Simulation summary

When a neutral missing aluminum atom (v_Al) in ordered In₀.₂₅Ga₀.₅Al₀.₂₅As in Pm, monoclinic (32-atom supercell, referenced to the pure elements) is calculated with PET-OMat-S (machine-learned potential), the defect formation enthalpy ΔH_f is 3.22 eV.
We ran DFT-LDA on a neutral missing oxygen atom (v_O) in CrCdO₆I in P312, trigonal (27-atom supercell, referenced to the pure elements) (remark: not the ground state; doubtful: it includes the strain energy of another functional's geometry) and found that its defect formation enthalpy ΔH_f is 1.56 eV.
When a neutral Rh-on-Si antisite (3-fold site) in LaRhSi2 in P21/m (32-atom cell, from the pure elements) is calculated with r2SCAN meta-GGA, the defect formation enthalpy ΔH_f is -0.08 eV.
We ran PET-OMAD-S (machine-learned potential) on a neutral yttrium-on-silver antisite defect (Y_Ag) in YAgSnTe₃ in P2₁/m, monoclinic (24-atom supercell, referenced to the pure elements) and found that its defect formation enthalpy ΔH_f is -1.28 eV.
We ran MS-PBEl on a neutral missing hafnium atom (v_Hf) (site 1 of 2) in Hf₃GeO₈ in P2/m, monoclinic (24-atom supercell, referenced to the pure elements) (remark: doubtful: it includes the strain energy of another functional's geometry) and found that its defect formation enthalpy ΔH_f is 15.76 eV.
We ran optB88-vdW on a neutral Sr vacancy (9-fold site) in Sr3Cu2Ge3 in Cmcm (32-atom cell, from the pure elements) (remark: doubtful: it includes the strain energy of another functional's geometry) and found that its defect formation enthalpy ΔH_f is 2.58 eV.
We ran r²SCAN+SOC on a neutral Sc-on-Zn antisite (site 2 of 3) in Sc3Pd2Zn7 in C2/m (36-atom cell, from the pure elements) (remark: doubtful: it includes the strain energy of another functional's geometry) and found that its defect formation enthalpy ΔH_f is 0.36 eV.
We ran PET-MAD-S 1.6 (machine-learned potential) on neutral interstitial lanthanum (Laᵢ) in La₂PdSi₃ in P6/mmm, hexagonal (24-atom supercell, referenced to the pure elements) and found that its defect formation enthalpy ΔH_f is 3.87 eV.
When a neutral missing cobalt atom (v_Co) in TiRhCo₄ in F-43m, cubic (24-atom supercell, referenced to the pure elements) is calculated with MACE-MPA-0 (machine-learned potential), the defect formation enthalpy ΔH_f is 1.20 eV.
We ran r2SCAN meta-GGA on a neutral Sr vacancy in Sr2IrInO6 in C2/m (30-atom cell, from the pure elements) (remark: doubtful) and found that its defect formation enthalpy ΔH_f is 6.84 eV.
When a neutral copper-on-silicon antisite defect (Cu_Si) in Cu₂SiSe₄ in I-42m, tetragonal (35-atom supercell, referenced to the pure elements) is calculated with r2SCAN meta-GGA, the defect formation enthalpy ΔH_f is 2.01 eV.
When neutral interstitial krypton (Krᵢ) in MgY₂Pd₃Al₄ in P-4m2, tetragonal (30-atom supercell, referenced to the pure elements) is calculated with PET-OMat-S (machine-learned potential), the defect formation enthalpy ΔH_f is 3.38 eV.